| Compound | Case | Method | Remark | net Ir loading per cycle at T = 400 °C [atoms/nm²] | net Si loading per cycle at T = 400 °C [atoms/nm²] |
|---|---|---|---|---|---|
| thermal IrSi ALD on IrSi(011) (Si termination, b < a < c) with IrCp(C2H4)2 precursor followed by SiH₂I₂ co-reactant | doses: 10 Pa for 2 s then 100 Pa for 10 s, with 5 s purges | a mean-field microkinetic model on r²SCAN+rVV10//rev-vdW-DF2 (worse than guessing on published processes) | this model missed its lab check; growth from the precursor alone may be false; the model has no sink for the precursor's carbon, so any that stays limits growth; some by-products' volatility is assumed; self-limited growth, off the film's composition, with solid SiC favoured | 1.4 | 2.3 |